h-BN in P63/mmc, B on N's site next to O on N's site, at the measured lattice, charge 0, spin 1/2, about C1 symmetry, nucleus: B with 2 N at 1.45 Å and 1 B at 1.58 Å, 1.58 Å from the atom with the most spin
functional: r2SCAN on HSE06 geometries
e²qQ/h for ¹¹B: 4.48 MHz
local spin population from Voronoi analysis: 0.069 electrons